We ran r2SCAN+rVV10 on the band of the O-H stretch of weakly hydrogen-bonded OH bonded to Si (the higher in wavenumber of 2 such; one mode per cell) at the reacting site before the step O-SiMe3* + AlMe2(OiPr) → O-AlMe(OiPr)* + SiMe4 (earlier: SiMe3(NMe2) binds at O-H and loses NMe2 as HNMe2) on (101) surface of α-cristobalite SiO$_2$ with 4.9 Q³ silanols/nm² (1.6 nm² per periodic cell) (remark: such values missed their lab check in r2SCAN+rVV10; rough for a hydrogen-bonded group) and found that its ν$_{anh}$ (Morse estimate) is 3565 1/cm.